First-principles data

zinc-blende GaN in F-43m, No. 216, Ir atom occupying a Ga lattice site (Ir_Ga), site fraction 1/16 / LDA / total spin magnetic moment of the cell 2 μB / largest on-site spin moment 0.978 μB
TiAl₂Br₈ in C2/c, No. 15, Hg atom occupying an Al lattice site (Hg_Al), site fraction 1/8 / r2SCAN+D3(BJ) / total spin magnetic moment of the cell 7 μB / largest on-site spin moment 1.673 μB
delafossite CuInO₂ in R-3m, No. 166, Fe atom occupying an In lattice site (Fe_In), site fraction 1/7 / TASK / total spin magnetic moment of the cell 4.998 μB / largest on-site spin moment 4.230 μB
CaSc₂SiN₄ in Cmcm, No. 63, neutral Sc vacancy (V_Sc), supercell of 48 atoms / PBEsol+SOC (remark: doubtful: the moment doesn't fit the electron count, so bands are partly filled on this k-mesh) / total spin magnetic moment of the cell 2.348 μB / largest on-site spin moment 0.370 μB / magnitude of the largest atomic orbital magnetic moment 0.001 μB
In3NP2 in P3m1, neutral In vacancy (next to 1 N), under +0.8% of biaxial strain in the (0001) plane ({111} on the underlying cubic axes), 24-atom cell / LDA / total spin magnetic moment of the cell 1.017 μB / largest on-site spin moment 0.800 μB
GaAl6N7 in Imm2, C substituting for N (site 1 of 4), 7.14% C / optPBE-vdW / total spin magnetic moment of the cell 0.997 μB / largest on-site spin moment 0.303 μB
TiS₂ in I4₁/amd, No. 141, Ru atom occupying a Ti lattice site (Ru_Ti), site fraction 1/8 / vdW-DF2 (remark: doubtful: the moment doesn't fit the electron count, so bands are partly filled on this k-mesh) / total spin magnetic moment of the cell 1.333 μB / largest on-site spin moment 0.797 μB
PtBr₂I₂ in Cmmm, No. 65, Se atom occupying an I lattice site (Se_I), site fraction 1/10 / HLE17 / total spin magnetic moment of the cell 0.997 μB / largest on-site spin moment 0.635 μB